* CaAgScS3 (P21/m, monoclinic): r²SCAN rms displacement along one axis at 298 K (Ag) 0.212 Å, rms displacement along one axis at 298 K (Ca) 0.118 Å, rms displacement along one axis at 298 K (Sc) 0.103 Å, rms displacement along one axis at 298 K (S) 0.118 Å
* GaV2O5 (C2/c, monoclinic): r2SCAN+U rms displacement along one axis at 298 K (Ga) 0.065 Å, rms displacement along one axis at 298 K (V) 0.075 Å, rms displacement along one axis at 298 K (O) 0.091 Å
* AgInGa4Te8 (C2, monoclinic): r2SCAN+rVV10 rms displacement along one axis at 298 K (Ag) 0.154 Å, rms displacement along one axis at 298 K (In) 0.122 Å, rms displacement along one axis at 298 K (Ga) 0.123 Å, rms displacement along one axis at 298 K (Te) 0.120 Å
* SrMo2O5(SeO3)2 (P-1, triclinic): r2SCAN+rVV10 rms displacement along one axis at 298 K (Sr) 0.103 Å, rms displacement along one axis at 298 K (Mo) 0.083 Å, rms displacement along one axis at 298 K (Se) 0.088 Å, rms displacement along one axis at 298 K (O) 0.111 Å
* Ni2ScTaO6 (R3, rhombohedral): r2SCAN+U rms displacement along one axis at 298 K (Ni) 0.067 Å, rms displacement along one axis at 298 K (Sc) 0.065 Å, rms displacement along one axis at 298 K (Ta) 0.056 Å, rms displacement along one axis at 298 K (O) 0.072 Å
* magnesium gallium selenide (R-3m, rhombohedral): r2SCAN+rVV10 rms displacement along one axis at 298 K (Mg) 0.135 Å, rms displacement along one axis at 298 K (Ga) 0.114 Å, rms displacement along one axis at 298 K (Se) 0.116 Å
* Rb3BAs2 (C2/c, monoclinic): r2SCAN+rVV10 rms displacement along one axis at 298 K (Rb) 0.174 Å, rms displacement along one axis at 298 K (B) 0.138 Å, rms displacement along one axis at 298 K (As) 0.161 Å
* Zr6O (P-31m, trigonal): r²SCAN rms displacement along one axis at 298 K (Zr) 0.074 Å, rms displacement along one axis at 298 K (O) 0.075 Å
* barium bromate (C2/c, monoclinic): r²SCAN rms displacement along one axis at 298 K (Ba) 0.109 Å, rms displacement along one axis at 298 K (Br) 0.117 Å, rms displacement along one axis at 298 K (O) 0.145 Å
* LaScSb (I4/mmm): r2SCAN+rVV10 rms displacement along one axis at 298 K (La) 0.089 Å, rms displacement along one axis at 298 K (Sc) 0.107 Å, rms displacement along one axis at 298 K (Sb) 0.087 Å
* MgSn(BO3)2 (R-3): r²SCAN rms displacement along one axis at 298 K (Mg) 0.071 Å, rms displacement along one axis at 298 K (Sn) 0.055 Å, rms displacement along one axis at 298 K (B) 0.065 Å, rms displacement along one axis at 298 K (O) 0.071 Å
* CaAuIn (Pnma): r²SCAN rms displacement along one axis at 298 K (Ca) 0.111 Å, rms displacement along one axis at 298 K (Au) 0.108 Å, rms displacement along one axis at 298 K (In) 0.104 Å
* Sr2SiTe2Se2 (P21/m, monoclinic): r2SCAN+rVV10 rms displacement along one axis at 298 K (Sr) 0.130 Å, rms displacement along one axis at 298 K (Si) 0.105 Å, rms displacement along one axis at 298 K (Te) 0.139 Å, rms displacement along one axis at 298 K (Se) 0.114 Å
* beta-strontium imide: r²SCAN rms displacement along one axis at 298 K (Sr) 0.097 Å, rms displacement along one axis at 298 K (N) 0.113 Å, rms displacement along one axis at 298 K (H) 0.183 Å
* MnAl2TiO6 (R3): r2SCAN+U rms displacement along one axis at 298 K (Mn) 0.071 Å, rms displacement along one axis at 298 K (Al) 0.061 Å, rms displacement along one axis at 298 K (Ti) 0.058 Å, rms displacement along one axis at 298 K (O) 0.066 Å
* AgAuSe (P21, monoclinic): r2SCAN+rVV10 rms displacement along one axis at 298 K (Ag) 0.158 Å, rms displacement along one axis at 298 K (Au) 0.136 Å, rms displacement along one axis at 298 K (Se) 0.133 Å